According to LAK on r2SCAN geometries, a Ga atom (bonded to 4 O at 1.78 to 1.90 Å) in InGaZnO<sub>4</sub> (amorphous, quench rate = 270 K/ps) (pristine, quenched model 5) (remark: such values missed their lab check; a learned potential made the glass) has a ⁷¹Ga quadrupolar coupling constant C_Q of -21.8 MHz. At the LAK on r2SCAN geometries level, a Ga atom (neighbours O at 1.87, 1.91, 1.94, 1.96 and 2.05 Å; nearest metal Ga at 2.93 Å; 2.72 Å from the defect) at interstitial H (charge +1; as a hydroxyl; nearest metals Ga at 2.4 Å, Ga at 2.5 Å, Ga at 2.5 Å, Ga at 2.7 Å and Ga at 2.8 Å) in Ga<sub>2</sub>O<sub>3</sub> (amorphous) (remark: such values missed their lab check; a learned potential made the glass) shows a ⁷¹Ga quadrupolar coupling constant C_Q of -7.9 MHz and a quadrupolar asymmetry parameter η<sub>Q</sub> of 0.88.